DFT results

Compound, Symmetry, Method, Maximum local moment m_max [Bohr magnetons], Spontaneous magnetization [T], min(E_non-FM) − EFM [meV per magnetic atom]
NaCrF4, P21/c, DFT (r2SCAN), 2.34, 0.00, -5